antimony-selenium glass (49 at.% Sb and 51 at.% Se) by r2SCAN with HSE06's shift (remark: a learned potential made the glass) → index of refraction at 1550 nm 3.846
phosphorus-tellurium-selenium glass (10 at.% P, 64 at.% Te and 26 at.% Se) by r2SCAN with HSE06's shift (remark: a learned potential made the glass) → index of refraction at 1550 nm 4.222